Simulation summary

HISS run on cuprite cuprous oxide, v_Cu, total magnetic moment 1 μB for q = 0 and 0 μB for q = -1, metastable configuration at q = 0 (remark: such barriers missed their lab check, and real ones can be far lower) finished: activation barrier for capture of a hole at charge -1, Marcus model = 0.33 eV
DD-r2SCAN run on tetragonal rutile tin dioxide, Mn_Sn, overall spin moment 4 μB when the defect charge is +1, 3 μB when it is 0 (remark: from an extrapolated curve; such barriers missed their lab check, and real ones can be far lower) finished: activation barrier for capture of an electron at charge +1, Marcus model = 0.75 eV, classical hole capture barrier at charge 0 from the configuration coordinate diagram = 0.01 eV, activation barrier for capture of a hole at charge 0, Marcus model = 0.01 eV
HSE run on monoclinic hafnium oxide, Ba_Hf-Ta_Hf pair, total magnetic moment 1 μB for q = 0 and 0 μB for q = -1, metastable configuration at q = -1 (remark: one charge is never the lowest (negative U); the host also self-traps holes; such barriers missed their lab check, and real ones can be far lower) finished: activation barrier for capture of a hole at charge -1, Marcus model = 0.00 eV
r²SCAN run on rutile titanium dioxide (P4_2/mnm), Co_Ti, overall spin moment 4 μB when the defect charge is -1, 3 μB when it is -2 (remark: the spin is unsure; a lower electronic state was found; depends on the cell's size; the host also self-traps holes; such barriers missed their lab check, and real ones can be far lower) finished: activation barrier for capture of a hole at charge -2, Marcus model = 0.03 eV
DD-r2SCAN run on monoclinic ZrO2 (P21/c), As on O's site, on the O site with 4 Zr neighbours at a mean 2.21 Å, net spin 0 μB at charge +5 and 1 μB at charge +4, in a metastable form at charge +5 (remark: it has rearranged away from the named sites; one charge is never the lowest (negative U); an unsure charge correction; the carrier changes its orbital on the way; such barriers missed their lab check, and real ones can be far lower) finished: activation barrier for capture of an electron at charge +5, Marcus model = 0.31 eV
DD-r2SCAN run on wurtzite GaN (P63mc), interstitial F next to interstitial H, net spin 1 μB at charge +1 and 0 μB at charge 0, in a metastable form at charge 0 (remark: the same atoms are lower as another defect; from an extrapolated curve; such barriers missed their lab check, and real ones can be far lower) finished: activation barrier for capture of an electron at charge +1, Marcus model = 0.19 eV, classical hole capture barrier at charge 0 from the configuration coordinate diagram = 0.39 eV, activation barrier for capture of a hole at charge 0, Marcus model = 0.22 eV
HSE run on zincblende gallium phosphide, Sn_P, overall spin moment 2 μB when the defect charge is +1, 1 μB when it is 0 (remark: the spin is unsure; the carrier changes its orbital on the way; such barriers missed their lab check, and real ones can be far lower) finished: activation barrier for capture of a hole at charge 0, Marcus model = 0.00 eV
r²SCAN run on monoclinic gallium oxide, v_Ga-H_i pair, Ga site with O coordination number 4 and average bond distance 1.84 Å, supercell moment 1 μB for charge -1, 0 μB for charge -2, metastable atomic arrangement for charge -2 (remark: the host also self-traps holes; such barriers missed their lab check, and real ones can be far lower) finished: activation barrier for capture of a hole at charge -2, Marcus model = 0.03 eV
r²SCAN run on alpha-quartz silica, As_Si-Zr_Si pair, overall spin moment 0 μB when the defect charge is +1, 1 μB when it is 0 (remark: one charge is never the lowest (negative U); other motions may carry the capture; one vibration describes it poorly; such barriers missed their lab check, and real ones can be far lower) finished: activation barrier for capture of an electron at charge +1, Marcus model = 0.04 eV
HISS run on 4H-silicon carbide, complex formed by substitutional vanadium on the silicon site and a carbon vacancy defect, C(h) and Si(h) sites, M = 2 μB (q = +1) and 1 μB (q = 0) (remark: the spin is unsure; such barriers missed their lab check, and real ones can be far lower) finished: activation barrier for capture of an electron at charge +1, Marcus model = 0.70 eV, classical hole capture barrier at charge 0 from the configuration coordinate diagram = 0.84 eV, activation barrier for capture of a hole at charge 0, Marcus model = 0.74 eV
r²SCAN run on α-Al2O3 (R-3c), Na on Al's site, net spin 1 μB at charge -1 and 0 μB at charge -2 (remark: less sure for a partly filled level; such barriers missed their lab check, and real ones can be far lower) finished: activation barrier for capture of a hole at charge -2, Marcus model = 0.04 eV
r²SCAN run on carbon (Fd-3m), Au_C, overall spin moment 3 μB when the defect charge is 0, 2 μB when it is -1 (remark: the carrier changes its orbital on the way; such barriers missed their lab check, and real ones can be far lower) finished: activation barrier for capture of an electron at charge 0, Marcus model = 2.11 eV
HSE run on wurtzite zinc oxide (P6_3mc), Ru_Zn, total magnetic moment 4 μB for q = +2 and 5 μB for q = +1, metastable configuration at q = +2 (remark: a lower electronic state was found; one vibration describes it poorly; from an extrapolated curve; such barriers missed their lab check, and real ones can be far lower) finished: activation barrier for capture of an electron at charge +2, Marcus model = 0.02 eV, activation barrier for capture of a hole at charge +1, Marcus model = 0.07 eV
DD-r2SCAN run on ZB indium phosphide, Pd_In, overall spin moment 3 μB when the defect charge is 0, 2 μB when it is -1 (remark: the spin is unsure; such barriers missed their lab check, and real ones can be far lower) finished: activation barrier for capture of an electron at charge 0, Marcus model = 0.50 eV, classical hole capture barrier at charge -1 from the configuration coordinate diagram = 0.70 eV, activation barrier for capture of a hole at charge -1, Marcus model = 0.51 eV
DD-r2SCAN run on tetragonal SrTiO3 (I4/mcm), vacancy of Ti, net spin 0 μB at charge 0 and 1 μB at charge -1, in a metastable form at charge 0 (remark: a lower electronic state was found; one charge is never the lowest (negative U); one charge would lose its carrier to a band; depends on the cell's size; may include a distortion of the host itself; such barriers missed their lab check, and real ones can be far lower) finished: activation barrier for capture of an electron at charge 0, Marcus model = 2.08 eV, classical hole capture barrier at charge -1 from the configuration coordinate diagram = 0.30 eV, activation barrier for capture of a hole at charge -1, Marcus model = 0.27 eV
r²SCAN run on hexagonal La2O3 (P-3m1), C on La's site, net spin 1 μB at charge -4 and 0 μB at charge -5 (remark: the same atoms are lower as another defect; an unsure charge correction; the host also self-traps holes; such barriers missed their lab check, and real ones can be far lower) finished: activation barrier for capture of a hole at charge -5, Marcus model = 2.04 eV